At the SCAN0 level, α-P<sub>2</sub>Zn<sub>3</sub> (space group P4<sub>2</sub>/nmc) shows a calculated largest E<sub>g</sub> near the Fermi energy of 1.919 eV and a calculated gap between the highest occupied and lowest unoccupied levels of 1.919 eV. In experiments on it, the band gap is 1.5 eV (tetragonal, direct).